First-principles data

According to DFT (r2SCAN), the (0 3 1) facet of PtAg$_2$ (space group Immm, #71) (slab: large) has a r2SCAN-calculated oxygen adsorption energy ΔE_O of 1.28 eV, a DFT-r2SCAN OH adsorption energy of 0.60 eV and an E$_{ads}$(O) − E$_{ads}$(OH) (r²SCAN) of 0.67 eV.
At the DFT (r2SCAN) level, Zr$_{18}$SnC$_{17}$ (space group P$\bar{3}$1m, #162) shows a magnetic moment per atom of 0.00 μB per atom.
At the DD-r²SCANH with spin-orbit coupling level, Be$_2$PoTe (space group I$\bar{4}$2d, #122) shows an E$_g$^dir − E$_g$ (DD-r2SCANH) of 0.02 eV.
According to band alignment (HSE06, as a correction to r²SCAN+rVV10), the (116) surface of Li6Cd2ZnSi3Se12 (space group I-4) (remark: about 0.4 eV more on a face of like energy) has a height of the HSE06 conduction band edge above the water reduction level at pH 7 of 0.50 eV and a lower of the HER and OER driving forces at pH 7 for the most stable facet (HSE06) of 0.50 eV.